Calculated properties

Within ωB97X-D3(BJ), gaseous PdF(hfac)⁺ (doublet, cation of: fluoro(hexafluoroacetylacetonato)palladium) is found to have a r(Pd-F) (center to ligand) of 1.820 Å, a distance from the Pd centre to the nearest ligand O atom of 2.029 Å, a maximum Pd–O distance (central atom to ligand) of 2.059 Å, a min ∠F-Pd-O of 92 degrees, a maximum bond angle θ(F-Pd-O) of 178 degrees and an O–Pd–O valence angle of 90 degrees.